Mn3Pb (P6_3/mmc, no. 194) by HSE06 → transverse speed of sound in a polycrystal 1.970 km/s, elastic Debye temperature 241.1 K